- NiAs-type BaO (space group P6₃/mmc): GW (G0W0 from PBEsol) calculated lowest direct band-gap energy E_dir 3.761 eV, median energy of optical transitions 9.050 eV [experimental value: BaO (NaCl type, Fm-3m): smallest direct gap 3.98 eV (single crystal, 2 K, direct gap at X point)]
- LiGaC (space group P6₃/mmc): HSE06@PBE calculated lowest direct band-gap energy E_dir 2.485 eV